Simulation summary

The (211) surface of pyrochlore Lu2V2O7 (space group Fd-3m) (on: cation) was studied in r²SCAN+U, where its adsorption energy of NH3 on a metal or metalloid ion equals -1.28 eV.

The (10-1) surface of Mg2Nb2O7 (space group P21/c) was studied in DFT (r2SCAN), where its adsorption energy of NH3 on a metal or metalloid ion equals -1.32 eV.

MgMo₂O₄(111) (space group Fd-3m) was studied in r²SCAN+U, where its adsorption energy of NH3 on a metal or metalloid ion equals -1.65 eV.

The (111) surface of Gd3InO6 (space group Ia-3) (on: cation) was studied in DFT (r2SCAN) (remark: with the NH3 split), where its adsorption energy of NH3 on a metal or metalloid ion equals -1.36 eV.

LiMnTiO₄(001) (space group P4₃22) (on: cation) was studied in r²SCAN+U, where its adsorption energy of NH3 on a metal or metalloid ion equals -0.95 eV.

Y₅W₂O₁₂(11-2) (space group C2/m) was studied in r²SCAN+U, where its adsorption energy of NH3 on a metal or metalloid ion equals -1.14 eV.

Ca₂HfO₄(010) (space group Pbam) (on: cation) was studied in DFT (r2SCAN), where its adsorption energy of NH3 on a metal or metalloid ion equals -0.99 eV.

Mg₂Ta₂O₇(10-1) (space group P2₁/c) was studied in DFT (r2SCAN), where its adsorption energy of NH3 on a metal or metalloid ion equals -1.38 eV.